Simulation summary

* Zn₄BeSe₅ in R3m, No. 160: DFT-PBEsol elastic Debye temperature 294.4 K
* Tl₂NaRbBrCl₃ in Pm, No. 6: DFT-PBEsol elastic Debye temperature 123.9 K
* AgK₃Br₂ in I4/mmm, No. 139: DFT-PBEsol elastic Debye temperature 147.8 K
* Zn₂Zr₂CdMg in Imma, No. 74: SevenNet-l3i5 (machine-learned potential) (remark: doubtful: it relaxed to a cell whose proportions differ from the given one's by over 8%) elastic Debye temperature 171.5 K
* CaHfNb2B8 in Immm: DFT-PBEsol elastic Debye temperature 883.2 K
* ZnTiZr₂ in P4/mmm, No. 123: DFT-PBEsol elastic Debye temperature 310.1 K
* Cu₂Ca₂Ge₂C in C2/m, No. 12: DFT-PBEsol elastic Debye temperature 367.0 K
* HgTl2SnI4 in C2/m: DFT-PBEsol elastic Debye temperature 102.5 K
* Zn₄Cd₄S₅Se₃ in R3m, No. 160: DFT-PBEsol elastic Debye temperature 244.4 K
* Cs₂GeS₃ in C2/m, No. 12: PET-MAD-S 1.6 (machine-learned potential) elastic Debye temperature 152.7 K
* LaSc2Ga2N5 in R-3m: DFT-PBEsol elastic Debye temperature 450.3 K
* Si₅Sn in P3m1, No. 156: optPBE-vdW elastic Debye temperature 464.1 K
* NaGeP in R3m: DFT-PBEsol elastic Debye temperature 344.7 K
* LiRb2TeF in P4/mmm: DFT-PBEsol elastic Debye temperature 178.9 K
* PbSi₃CGe₃ in Pmm2, No. 25: DFT-PBEsol elastic Debye temperature 376.1 K
* Au₃Ag₃Pt₂ in Fmmm, No. 69: EAM (force field) elastic Debye temperature 203.1 K
* Ca₄AsBiO in I4mm, No. 107: DFT-PBEsol elastic Debye temperature 319.9 K
* Ti₅Te in Cmmm, No. 65: DFT-PBEsol elastic Debye temperature 311.0 K
* Hf2AlSi2 in Immm: DFT-HSE06 elastic Debye temperature 412.1 K
* ScCuIn in P63/mmc: DFT-HSE06 elastic Debye temperature 346.6 K
* In₂AuTi in P4/mmm, No. 123: DFT-PBEsol elastic Debye temperature 264.2 K
* Ca4N2ClI in R-3m: DFT-PBEsol elastic Debye temperature 398.4 K
* SrPb2Te3 in P-3m1: DFT-HSE06 elastic Debye temperature 185.8 K
* HfHgAg₂STe₃ in Cm, No. 8: DFT-PBEsol elastic Debye temperature 119.4 K
* Cu2ZnSnS2Te2 in Fmm2: MACE-MPA-0 (machine-learned potential) elastic Debye temperature 211.3 K
* ScSeF in Cmcm, No. 63: PET-MAD-S 1.6 (machine-learned potential) elastic Debye temperature 370.4 K
* Sr₃STe₂ in P3̄m1, No. 164: DFT-PBEsol elastic Debye temperature 239.5 K
* CuNi₂Ru in P6̄m2, No. 187: DFT-PBEsol elastic Debye temperature 445.9 K
* Rb2NaLiSe2 in P-4m2: DFT-PBEsol elastic Debye temperature 199.4 K
* Ag₂GeSiTe₄ in Fmm2, No. 42: DFT-PBEsol elastic Debye temperature 169.1 K
* Cs2KRbPt2C4 in Cm: DFT-PBEsol elastic Debye temperature 198.1 K
* Zn₂NaRbP₂ in P3̄m1, No. 164: DFT-PBEsol elastic Debye temperature 326.8 K